Simulation summary

formula; space group; case; functional; strain energy per atom [meV/atom]; average in-plane stress (σ_xx + σ_yy)/2 (tensile > 0) [GPa]
Cs3TlF4; R3m; +2% biaxial strain in the (0001) plane, other dimensions held; TM; 2.052; 1.019